Calculated properties

According to LAK on r2SCAN geometries, an O atom (bonded to 1 In and 2 Ga; 2.78 Å from the defect) at an O vacancy (charge 0; the missing O was bonded to 1 In, 2 Ga and 1 Zn; nearest metals Ga at 1.7 Å, Zn at 1.8 Å, In at 2.4 Å, Ga at 2.5 Å and Ga at 3.4 Å) in InGaZnO4 (amorphous, low density, 5.53 g/cm³) (remark: such values missed their lab check; a learned potential made the glass) has a C_Q(¹⁷O) of 5.38 MHz.